- CaMg14CrO16 (space group Pmmm): DFT-HSE06 density ρ 3.68 g/cm3, decomposition energy (negative if stable) 61 meV/atom
- Nb$_8$Ni$_2$PdSb$_4$ (space group I$\bar{4}$2m): DFT-r2SCAN density ρ 8.89 g/cm3, decomposition energy (negative if stable) 33 meV/atom, atomisation energy per atom 5.34 eV atom⁻¹, electronic density of states at the Fermi level N(E$_F$) 0.69 per eV per atom
- Cr$_2$O$_{13}$V$_4$ (space group P2$_1$/c): r2SCAN+U density ρ 3.13 g/cm3, decomposition energy (negative if stable) -17 meV/atom
- Hf4AlAs (space group I422): DFT-r2SCAN density ρ 11.64 g/cm3, decomposition energy (negative if stable) -36 meV/atom, atomisation energy per atom 6.00 eV atom⁻¹, electronic density of states at the Fermi level N(E$_F$) 0.33 per eV per atom
- C$_{27}$CdN$_{27}$Ti$_{53}$ (space group P1): DFT-r2SCAN density ρ 5.23 g/cm3, decomposition energy (negative if stable) 49 meV/atom, atomisation energy per atom 6.85 eV atom⁻¹, electronic density of states at the Fermi level N(E$_F$) 0.31 per eV per atom
- HfMoTc$_2$ (space group Fm$\bar{3}$m): DFT-r2SCAN density ρ 12.24 g/cm3, decomposition energy (negative if stable) -12 meV/atom, atomisation energy per atom 6.45 eV atom⁻¹, electronic density of states at the Fermi level N(E$_F$) 0.35 per eV per atom
- Li2InAlS4 (space group I-4): r2SCAN+rVV10 density ρ 2.81 g/cm3, decomposition energy (negative if stable) 1 meV/atom, atomisation energy per atom 4.03 eV atom⁻¹
- Ga$_3$Ti$_5$ (space group I4/mcm): DFT-r2SCAN density ρ 5.75 g/cm3, decomposition energy (negative if stable) -31 meV/atom, atomisation energy per atom 4.50 eV atom⁻¹, electronic density of states at the Fermi level N(E$_F$) 0.47 per eV per atom
- Ba$_4$FeO$_8$Ta (space group Cmmm): DFT-r2SCAN density ρ 6.85 g/cm3, decomposition energy (negative if stable) -29 meV/atom, atomisation energy per atom 6.02 eV atom⁻¹
- SrIn2As2 (space group P63/mmc): r2SCAN+rVV10 density ρ 5.52 g/cm3, decomposition energy (negative if stable) -62 meV/atom, atomisation energy per atom 3.46 eV atom⁻¹
- Li$_2$MnNi$_3$O$_6$ (space group C2): r2SCAN+U density ρ 5.38 g/cm3, decomposition energy (negative if stable) 14 meV/atom
- Cr11Si24Te (space group C2), no spin: r2SCANh density ρ 5.24 g/cm3